First-principles data

Formula; Space group; Theory; Mixing enthalpy with respect to Cm HfZr2S3Se3 and Cm HfTi2S3Se3 [meV atom⁻¹]
HfZrTiS3Se3; Cm; rev-vdW-DF2; 7.777